First-principles data

At the PET-MAD-S 1.6 (machine-learned potential) level, monoclinic ordered TiSi0.75Ge0.25 [C2/m, #12] shows a bulk modulus B0 of 126 GPa.

According to AM05, rhombohedral RbCd2BO3BrCl [R3, #146] has a bulk modulus B0 of 23 GPa.

At the PBEsol level, triclinic CaWSeO3 [P1, #1] shows a bulk modulus B0 of 60 GPa.

According to PBEsol, tetragonal ordered InP0.5As0.5 [I-42d, #122] has a bulk modulus B0 of 61 GPa.

According to HSE06, Y3PtZn2 [P4/mmm] has a bulk modulus B0 of 76 GPa.

According to PET-MAD-S 1.6 (machine-learned potential), Hf5Pt3 [P-4m2] has a bulk modulus B0 of 153 GPa.

According to EAM (force field), rhombohedral Ti3Mo4 [R-3m, #166] has a bulk modulus B0 of 178 GPa.

According to PBEsol, tetragonal PdGa2 [I4/mcm, #140] has a bulk modulus B0 of 113 GPa.

At the PET-OMat-S (machine-learned potential) level, monoclinic HfZrSi4C6 [Cm, #8] shows a bulk modulus B0 of 177 GPa.

At the PBEsol level, L12 VNi3 [Pm-3m] shows a bulk modulus B0 of 234 GPa.

At the PBEsol level, trigonal PbGe3Si8 [P3m1, #156] shows a bulk modulus B0 of 77 GPa.

According to PBEsol, LiTi2IO6 [R3] has a bulk modulus B0 of 126 GPa.

According to PET-OMat-S (machine-learned potential), ScRh2CuB [P4/mmm] has a bulk modulus B0 of 169 GPa.

According to PBEsol, tetragonal Ca4AsPO [I4mm, #107] has a bulk modulus B0 of 62 GPa.

At the SevenNet-0 (machine-learned potential) level, tetragonal BeHgGeS4 [I-4, #82] shows a bulk modulus B0 of 41 GPa.

At the PET-OMat-S (machine-learned potential) level, BaNiCu [P-6m2] shows a bulk modulus B0 of 48 GPa.

According to rVV10, triclinic ZrAuCl6 [P-1, #2] has a bulk modulus B0 of 26 GPa.

According to PBEsol, monoclinic Pb2Sn3HgSe6 [Cm, #8] has a bulk modulus B0 of 55 GPa.

According to BLYP, MgCaTe2 [P4/mmm] has a bulk modulus B0 of 42 GPa.

At the PET-OMAD-S (machine-learned potential) level, orthorhombic Ba2CaS3 [Immm, #71] shows a bulk modulus B0 of 46 GPa.

At the EAM (force field) level, MoAg [P21/m] (remark: doubtful) shows a bulk modulus B0 of 125 GPa.

At the HSE12 level, cubic MnRuRhGe [F-43m, #216] shows a bulk modulus B0 of 218 GPa.

According to SOGGA, RuPdP [F-43m] has a bulk modulus B0 of 246 GPa.

According to HISS, orthorhombic HfMo3C4 [Cmmm, #65] has a bulk modulus B0 of 359 GPa.